the aqueous oxidation of the Si-H bond of Si(GeH3)3-H (a cluster model of SiGe) by H2O2 with HF (3 further explicit waters, etchant at 1 mol/L, its parts already together, one-step oxidation) was studied in PBE0-D3(BJ)/SMD//B3LYP-D4 (remark: this method missed its lab check), where its Gibbs free energy of the reactant complex relative to the separated reactants at 25 °C equals 17.5 kJ/mol, its ΔG(separated reactants → TS) at 25 °C with Si–O/H–O forming, Si–H/O–O breaking and 4 H transferring equals 131.7 kJ/mol and its ΔGPC relative to isolated reactants (T = 25 °C) equals -384.8 kJ/mol.
Within optB86b-vdW on r2SCAN geometries, an interstitial Rh atom in Ti₂N [P4₂/mnm] (remark: not checked against measurements) is found to have an E_sol(Rh) vs. bulk Rh of 3.44 eV.
4H-SiC (P63mc) with a substitutional Se concentration of 3.0×10²¹/cm³ (6.25% of C lattice sites) (ordered neutral h-site dopants, 4 Si neighbors, undoped-host lattice (r2SCAN), site sym. 3m, w/o SOC) was studied in HSE06 on r2SCAN geometries (remark: not checked against measurements), where its calculated Eg (undoped host) equals 3.137 eV.
solid In2(tBu)4(C2H6NO)2 (C2H6NO has SMILES CN(C)[O-]) (hypothetical molecular crystal, P1̄, primitive cell containing 2 f.u., structure prototype: the Ga analog) was studied in rev-vdW-DF2 (remark: the real compound may be bridged, and far less volatile), where its average length of the In–O bonds equals 2.193 Å, its average length of the In–C bonds equals 2.235 Å, its average length of the In–N bonds equals 2.346 Å, its shortest intermolecular oxygen–hydrogen contact distance equals 2.46 Å, its intermolecular d_min(H···H) equals 2.23 Å and its shortest intermolecular carbon–hydrogen contact distance equals 2.95 Å.
Al(N(CH₃)₂)3* + NiCl₂* → Al(N(CH₃)₂)3Cl* + NiCl* on the Al-terminated Ni₂Al₃(101̄1) surface was studied in optB88-vdW//rev-vdW-DF2 (remark: the same calculation in rev-vdW-DF2 missed its lab check), where its reaction barrier referenced to the separately adsorbed reactants equals 1.17 eV.
B on Si's site next to Sb on Si's site in zinc-blende SiGe [F-43m] (an ordered alloy, charge 0, atom: B with 4 Ge at 2.12 to 2.14 Å, part of the defect) was studied in r2SCAN ΔSCF (remark: such values missed their lab check, which had only other elements; one k-point can split like atoms by about 0.3 eV), where its B 1s core-level shift with respect to B_Ge in the -1 charge state equals 0.69 eV, its initial-state term of ΔEB(B 1s) (reference: B on the Ge site, defect charge -1) equals 0.90 eV and its final-state relaxation contribution to the B 1s BE shift (reference: B on the Ge sublattice at charge -1) equals -0.21 eV.
Within DD-PBE0 on HSE06 geometries, Mg on Ga's site next to Mn on Ga's site in wurtzite GaN [P63mc] (charge -1, spin 2, about Cs symmetry, nucleus: N with 1 Mn at 1.89 Å, 2 Ga at 1.92 Å and 1 Mg at 2.09 Å, 1.89 Å from the atom with the most spin) is found to have an isotropic ¹⁴N hfcc of -1.01 MHz, a nitrogen-14 anisotropic hyperfine parameter (A∥ − a)/2 of -1.92 MHz, a ¹⁴N quadrupole coupling constant e²qQ/h of -1.57 MHz and a site spin magnetisation (Voronoi-cell integration) of -0.052 electrons.
Within HSE06 on r2SCAN geometries, an In atom (with a share of the trapped electrons; neighbours O at 2.05, 2.13 and 2.18 Å; nearest metal Ga at 2.58 Å; 2.48 Å from the defect) at an O vacancy holding one H (charge -1; as H on metal; the missing O was bonded to 3 In; nearest metals In at 1.8 Å, In at 2.3 Å, In at 2.5 Å, Zn at 2.9 Å and Ga at 3.0 Å) in non-crystalline In–Ga–Zn oxide with [In]:[Ga]:[Zn] = 2:3:1 (remark: such values missed their lab check, which had only other elements; a learned potential made the glass; metals trap two of the electrons, and in HSE06 such forms are almost never as stable as charge +1) is found to have a ¹¹⁵In quadrupolar coupling constant C_Q of -377 MHz and a quadrupolar asymmetry parameter ηQ of 0.47.
Within r2SCAN on r2SCAN+rVV10 geometries, substitutional Lu on the Al site at the 180° domain wall lying in the (101̄0) plane of wurtzite AlN (zigzag-type IDB*, defect charge state 0, defect coverage of one per 185 Å² of wall) (remark: not checked against measurements) is found to have an E_bind (defect–wall, positive when attractive) of 0.039 eV and an absolute difference in defect energy between the two domains of 0.000 eV.
the reaction CH3C(CH3)OH* → CH3C(CH2)OH* + H* on W(110) was studied in RPBE//rev-vdW-DF2 (remark: not checked against measurements), where its surface reaction energy ΔE, each adsorbate in its own cell equals -0.82 eV.
Within harmonic transition-state theory on r2SCAN+rVV10//rev-vdW-DF2, CH₃CH₂I* decomposition to C₂H₅* and I* on the (0001) face of ruthenium carrying 2.5 acetylacetonate groups per square nanometer (1.59 nm² cell, acac: acetylacetonate) (remark: the same calculation in rev-vdW-DF2 missed its lab check on clean surfaces' barriers; any barrier to entering the layer is left out) is found to have a log10(reaction probability per collision from the gas) at 300 °C, site blocking by the layer ignored of 0.0.
an Al vacancy near the interface of pseudomorphic Al0.25Ga0.75N on GaN(0001) (1.0 Å into the Al0.25Ga0.75N from interface 2, the N face, (000-1), of GaN against Al0.25Ga0.75N, at a site bonded to 4 N) was studied in HSE06 (remark: one site in one model; a metastable level; the defect moves or rebonds away from this site; this method missed its lab check; includes rebonding), where its vertical CTL from q = +3 to q = +2 with respect to the GaN VBM equals 2.07 eV, its E_relax after vertical transition (+3 → +2) equals 1.14 eV, its vertical CTL from q = +2 to q = +3 with respect to the GaN VBM equals -0.29 eV, its E_relax after vertical transition (+2 → +3) equals 1.21 eV and its ΔQ between the relaxed geometries of charge states +3 and +2 equals 14.4 amu^½ Å.
Pd replacing Ti in rutile TiO₂ [P4₂/mnm] (charge +1, spin 1/2, about C1 symmetry, nucleus: Ti with 6 O at 1.89 to 2.04 Å, 4.57 Å from the atom with the most spin) was studied in r2SCAN on HSE06 geometries (remark: hardly checked against measurements for such a metal; a lower, rearranged state exists; in a test radical the isotropic part was over 25% off the all-electron value), where its ⁴⁷Ti Fermi contact term a_iso equals -0.28 MHz and its A_dip(⁴⁷Ti) (A∥ = A_iso + 2A_dip) equals -0.12 MHz.
Si3H8 adsorbed on Co/Si-terminated CoSi(100) precovered with 3.4 CO per nm² (1.17 nm² cell) was studied in r2SCAN+rVV10//rev-vdW-DF2 (remark: the same calculation in rev-vdW-DF2 missed its lab check on clean surfaces; it may split as it lands; the slab's lower magnetic state isn't used), where its ΔE_ads (negative for stable adsorption) equals -2.83 eV.
A C atom (in C6H5CoO; bonded to O and Co, and to Cu of the surface) of the adsorbed product of the step CoCp(CO)2 → Co(C5H5)(CO)* + CO* on bare Cu(111) slab (coverage 1.14 × 10¹⁴ cm⁻²) was studied in PBEsol ΔSCF on r2SCAN+rVV10 geometries (remark: not checked against measurements; not fully relaxed in its magnetic state; the product may have lower forms), where its C 1s binding energy shift vs. C bound to O and Co in gaseous CpCo(CO)2 (adsorbate-free surface's work function added) equals -2.13 eV.
Within DD-PBE0 on HSE06 geometries, Pt replacing Zn in wurtzite ZnO [P6₃mc] (charge -1, spin 1/2, about Cs symmetry, nucleus: Pt with 3 O at 2.04 to 2.29 Å and 2 Zn at 2.67 to 2.68 Å, part of the defect and with the most spin) (remark: transition-metal guests' couplings missed their lab check; the orbital term is left out, and may be large) is found to have an anisotropic ¹⁹⁵Pt hyperfine coupling constant b (A∥ = a + 2b) of -186 MHz.
An O atom (bonded to 3 In and 1 Ga; 3.27 Å from the defect) at an O vacancy (charge +2; the missing O was bonded to 1 In and 2 Ga; nearest metals In at 2.4 Å, Ga at 2.5 Å, Ga at 2.6 Å, Ga at 2.8 Å and Ga at 3.2 Å) in a-InGaO (In:Ga = 1:2) was studied in LAK on r2SCAN geometries (remark: such values missed their lab check; a learned potential made the glass; includes a lasting rearrangement of the glass), where its ¹⁷O quadrupole coupling constant (C_Q) equals -1.23 MHz.
Within harmonic transition-state theory on optB88-vdW//rev-vdW-DF2, CH₃NCH* dissociation into CH₃N* and CH* on the Co/Si-terminated CoSi₂(110) surface (remark: the same calculation in rev-vdW-DF2 missed its lab check on barriers) is found to have a log10(k1/s⁻¹), forward step, T = 200 °C of 1.9, a log10(k1/s⁻¹), forward step, T = 300 °C of 3.8, a log10(k1/s⁻¹), forward step, T = 400 °C of 5.1 and a log10 kb (s⁻¹ per site, unit coverages) at 300 °C of -0.7.
Within binary-encounter-Bethe (BEB) theory on G0W0 levels//ωB97X-D3(BJ), gaseous AlH2(SiH3) (name: dihydrido(silyl)aluminium) (remark: this method missed its lab check) is found to have a peak electron-impact TICS of 9.23 Å².
Within HSE06 at r2SCAN's lattice, Y replacing Al adjacent to an interstitial H atom in wurtzite AlN [P6₃mc] (charge -1, Cs symmetry, local vibrational mode: the 3rd highest of 3) is found to have a harmonic frequency of 1283 cm^-1.
Within r2SCAN + transition-state theory, interstitial H in amorphous In2O3 (in cells of 150 atoms) (150-atom supercell, sample 4) (remark: a learned potential made the glass; the activation energy is too high, to judge by measurements on In-Ga-Zn oxides) is found to have an Arrhenius Ea of defect diffusivity D, charge +1, 100–400 °C of 1.16 eV and a log10 D0 (cm²/s), q = +1, 100–400 °C of -1.7.
the aqueous cleavage of the Ge-Ge bond of Ge(OGeH3)2(GeH3)-GeH3 (a cluster model of germanium under its native oxide) by F⁻ (reactants plus 3 explicit H2O, etchant conc. 1 M, direct non-adduct route) was studied in r2SCAN-D4/SMD//B3LYP-D4 (remark: this method missed its lab check; no saddle was found, so a constrained structure stands in for it; in ωB97M-V/SMD it lies below a neighboring minimum, so is no barrier from that side), where its ΔG‡(TS2) with respect to the separated reactants for Ge–O bond formation at 25 °C equals 108.8 kJ/mol.
nitrogen interstitial close to the amorphous Al₂O₃/amorphous InGaZn₄O₇ interface (1.7 Å from interface 1 on the a-InGaZn₄O₇ side, q = +3: 1 Al + 2 O neighbours, q = -1: 1 O + 3 Zn neighbours) was studied in TASK (remark: one site in one model; shallow levels aren't counted; a more oxidized form may be more stable; its depth differs with its charge), where its preferred charge state for a Fermi level at the valence band top of amorphous InGaZn₄O₇ equals 3 e and its stable charge state with the Fermi level at the conduction band minimum of a-InGaZn₄O₇ equals -1 e.
Within HSE06, Ce replacing Zr in tetragonal ZrO₂ (remark: this charge state isn't settled) is found to have a Ce–O nearest-neighbour bond length for charge +2 of 2.17 Å and a Ce displacement from the ideal lattice site, charge state +2 of 0.06 Å.